Computed values

With rVV10, we obtain for lanthanum replacing potassium in monoclinic KNbO3 (Pm, No. 6) (substitution level 1/6) (remark: doubtful: it includes the strain energy of another functional's geometry) a ΔE_sub of -3.07 eV.

With r2SCAN meta-GGA, we obtain for the monoclinic Ti4CuSi4(0 1 0) surface (C2/m, No. 12) (7.2 Å thick film) a γ_surf of 2.52 J/m².

Calculations on cubic Y3UBi4 (Pm-3m, No. 221) with r2SCAN meta-GGA yield a DOS near E_F (about ±0.4 eV) of 0.493 states/eV per atom, an electron spin polarization in an energy window around E_F of 77.72 %, a polycrystalline shear modulus in the Voigt-Reuss-Hill approximation of 34.59 GPa, a Young's modulus (Voigt–Reuss–Hill average) of 86.23 GPa, a largest local magnetic moment (spin contribution) of 2.682 μ_B and a UBi–YBi mixing energy (Fm-3m endmembers as reference) of 8.631 meV atom⁻¹.

With DFT-LDA, we obtain for a neutral magnesium vacancy (13-fold site) in orthorhombic Mg5Rh2Pt (Pbam, No. 55) (32-atom supercell) a DOS near E_F (about ±0.4 eV) of 0.375 states/eV per atom.